Within transition-state theory on rev-vdW-DF2//r2SCAN+rVV10 (no better than guessing on published processes), the initial uptake of HfCl4 after the inhibitor acetylacetone (enol) (100 Pa; a full layer wherever it stays) on amorphous Si3N4 bearing 4.3 NH2 and 4.3 NH nm⁻² compared with amorphous SiO2 bearing 4.1 OH nm⁻² (precursor pressure at the surface 10 Pa) (remark: this method missed its lab check on sticking probabilities; first steps on ideal surfaces, not a film's selectivity; one patch of a glass that a learned potential made; the slab has a lower form; this approach missed its lab check on selectivity; uptake on Si3N4 may be too high) is found to have a log10 of the uptake rate ratio of Si3N4 to SiO2 at 150 °C of 0.1, a log10 of the uptake rate ratio of Si3N4 to SiO2 at 250 °C of 0.4 and a log10 of the uptake rate ratio of Si3N4 to SiO2 at 350 °C of 1.0.